[PBEsol] Pb2TiNbO6 (P4/mmm), neutral v_O (next to 2 Nb), 30-atom cell, from the pure elements: formation enthalpy = 5.28 eV